Computed values

Calculations on a Si dangling bond (backed by three Si) near the interface of HfSiO4 on Si(001) (0.6 Å into the Si from interface 1, the upper (001) face of Si against HfSiO4, total charge 0, reaction: Si• + HF → Si-F + H) with RPBE (remark: one path at one site in one model; the released atom ends up bonded, not free; the climb out of an intermediate well exceeds this barrier; more than one step, with one saddle converged; not checked against measurements) yield a reverse reaction barrier of 0.36 eV.